{"formula": "TlCu4TeSe2", "sg": "P4/mmm", "xc": "anisotropic Eliashberg theory in r2SCAN", "anisotropic Eliashberg Tc (r2SCAN) [K]": 0.0}
{"formula": "Ba4IrPt", "sg": "R-3m", "xc": "anisotropic Eliashberg theory in r2SCAN", "anisotropic Eliashberg Tc (r2SCAN) [K]": 0.0}
{"formula": "bismuth palladium telluride (BiPd4Te7)", "sg": "R3, no. 146", "xc": "anisotropic Eliashberg theory in r2SCAN", "anisotropic Eliashberg Tc (r2SCAN) [K]": 4.6}
{"formula": "sodium molybdenum nitride (NaMo3N4)", "sg": "R3m, no. 160", "xc": "anisotropic Eliashberg theory in r2SCAN", "anisotropic Eliashberg Tc (r2SCAN) [K]": 6.3}
{"formula": "Mo5GeB2", "sg": "I4/mcm, no. 140", "xc": "anisotropic Eliashberg theory in r2SCAN", "anisotropic Eliashberg Tc (r2SCAN) [K]": 8.7}
{"formula": "LiLaMg2 intermetallic", "sg": "Cmcm, no. 63", "xc": "anisotropic Eliashberg theory in r2SCAN", "anisotropic Eliashberg Tc (r2SCAN) [K]": 0.6}
{"formula": "zirconium niobium carbide (ZrNb2C3)", "sg": "P-3m1, no. 164", "xc": "anisotropic Eliashberg theory in r2SCAN", "anisotropic Eliashberg Tc (r2SCAN) [K]": 12.1}
{"formula": "Sc6O5N", "sg": "C2/m, no. 12", "xc": "anisotropic Eliashberg theory in r2SCAN", "anisotropic Eliashberg Tc (r2SCAN) [K]": 3.5}
{"formula": "Mo5Ge2As2", "sg": "C2/m, no. 12", "xc": "anisotropic Eliashberg theory in r2SCAN", "anisotropic Eliashberg Tc (r2SCAN) [K]": 0.0}
{"formula": "Ti4NbCN4", "sg": "P63mc, no. 186", "xc": "anisotropic Eliashberg theory in r2SCAN", "anisotropic Eliashberg Tc (r2SCAN) [K]": 15.3}
{"formula": "holmium tin telluride (Ho4SnTe3)", "sg": "I4/mmm, no. 139", "xc": "anisotropic Eliashberg theory in r2SCAN", "anisotropic Eliashberg Tc (r2SCAN) [K]": 0.0}
{"formula": "cesium tantalum sulfide (CsTa6S8)", "sg": "P-6, no. 174", "xc": "anisotropic Eliashberg theory in r2SCAN", "anisotropic Eliashberg Tc (r2SCAN) [K]": 1.1}
{"formula": "Ti3Nb2CN4", "sg": "P-3m1, no. 164", "xc": "anisotropic Eliashberg theory in r2SCAN", "anisotropic Eliashberg Tc (r2SCAN) [K]": 2.9}
{"formula": "titanium niobium tungsten carbide (Ti3NbW2C6)", "sg": "C2/m, no. 12", "xc": "anisotropic Eliashberg theory in r2SCAN", "anisotropic Eliashberg Tc (r2SCAN) [K]": 11.8}
{"formula": "barium gold germanide (BaAu2Ge2)", "sg": "I4/mmm, no. 139", "xc": "anisotropic Eliashberg theory in r2SCAN", "anisotropic Eliashberg Tc (r2SCAN) [K]": 2.2}
{"formula": "Pd4BH2", "sg": "Cmmm, no. 65", "xc": "anisotropic Eliashberg theory in r2SCAN", "anisotropic Eliashberg Tc (r2SCAN) [K]": 0.2}